Calculated properties

3C-SiC (F-43m), Te on C's site, charge +1, 1 unpaired electron, no free-carrier scattering, 1e20 defects/cm³, 300 K, relaxation-time approximation
functional: PBEsol (partly with r2SCAN force constants) + T-matrix and Boltzmann transport
remark: the same calculation in r2SCAN missed its lab check on dopants that give free carriers; the defect's scattering is probably a little low; leaves out scattering by the defect's spin or reorientation; may not be converged in the phonon mesh
frequency at which the cumulative κL reaches 50% of its total: 3.3 THz
phonon mean free path ℓ at which the normalised accumulated κ is 50%: 180 nm

wurtzite GaN (P63mc), Mn on Ga's site, charge -1, 5 unpaired electrons, no free-carrier scattering, 1e20 defects/cm³, 300 K, relaxation-time approximation
functional: PBEsol (partly with r2SCAN force constants) + T-matrix and Boltzmann transport
remark: the same calculation in r2SCAN missed its lab check on dopants that give free carriers; the defect's scattering is probably a little low; leaves out scattering by the defect's spin or reorientation
frequency at which the cumulative κL reaches 50% of its total: 2.5 THz
phonon mean free path ℓ at which the normalised accumulated κ is 50%: 570 nm